With HSEsol, we obtain for MgCu2Se2 [P-4m2] (+1% uniaxial strain along [100]) (remark: doubtful: the step to a band edge, which was taken from another method's bands, may not hold here) a computed band gap of 0.45 eV.